Computed values

Crystal; Space group; Functional; Result
Ta2Nb3Mo2; R-3m; DFT-r2SCAN; "interband contribution to ε_2 at 0.5 eV 87; interband contribution to ε_2 at 0.75 eV 59; interband contribution to ε_2 at 1 eV 32; interband contribution to ε_2 at 1.25 eV 25; interband contribution to ε_2 at 1.5 eV 23; interband contribution to ε_2 at 2 eV 24"
Ti5NbFe4; P4/mmm, no. 123; DFT-r2SCAN; "interband contribution to ε_2 at 0.5 eV 39; interband contribution to ε_2 at 0.75 eV 36; interband contribution to ε_2 at 1 eV 38; interband contribution to ε_2 at 1.25 eV 31; interband contribution to ε_2 at 1.5 eV 30; interband contribution to ε_2 at 2 eV 34"
Hf3NiGa2Al3; P-62m, no. 189; DFT-r2SCAN; "interband contribution to ε_2 at 0.5 eV 41; interband contribution to ε_2 at 0.75 eV 19; interband contribution to ε_2 at 1 eV 25; interband contribution to ε_2 at 1.25 eV 24; interband contribution to ε_2 at 1.5 eV 22; interband contribution to ε_2 at 2 eV 24"
HfPtAu; P4/mmm, no. 123; DFT-r2SCAN; "interband contribution to ε_2 at 3 eV 18; interband contribution to ε_2 at 5 eV 15"